a 6-atom Fe cluster on bare TiN(100), lowest flat-lying form by r2SCAN+rVV10 → shortest Fe-Fe distance within the cluster 2.37 Å, shortest distance to a surface N atom 1.93 Å, net Bader charge on the cluster 0.43 e, net Hirshfeld spin moment on the cluster 18.6 μB, adhesion energy against the free cluster frozen in this shape (positive if bound) 10.58 eV
Fe4/W(110), lowest-energy non-flat-lying structure by r2SCAN+rVV10 → shortest Fe-Fe distance within the cluster 2.39 Å, shortest distance to a surface W atom 2.43 Å, net Bader charge on the cluster 0.07 e, net Hirshfeld spin moment on the cluster 11.9 μB, adhesion energy against the free cluster frozen in this shape (positive if bound) 9.64 eV
Fe_4/graphene, lowest-energy non-flat-lying structure by r2SCAN+rVV10 → shortest Fe-Fe distance within the cluster 2.30 Å, shortest distance to a surface C atom 2.31 Å, net Bader charge on the cluster 1.30 e, net Hirshfeld spin moment on the cluster 11.2 μB, adhesion energy against the free cluster frozen in this shape (positive if bound) 1.16 eV
Fe_4 cluster on monolayer MoS2, lowest-energy flat-lying configuration by r2SCAN+rVV10 (remark: the flat form isn't level) → shortest Fe-Fe distance within the cluster 2.30 Å, shortest distance to a surface S atom 2.22 Å, net Bader charge on the cluster 1.29 e, net Hirshfeld spin moment on the cluster 12.2 μB, adhesion energy against the free cluster frozen in this shape (positive if bound) 3.43 eV
Fe6/Ru(0001), lowest-energy non-flat-lying structure by r2SCAN+rVV10 → shortest Fe-Fe distance within the cluster 2.34 Å, shortest distance to a surface Ru atom 2.38 Å, net Bader charge on the cluster 1.39 e, net Hirshfeld spin moment on the cluster 19.8 μB, adhesion energy against the free cluster frozen in this shape (positive if bound) 15.43 eV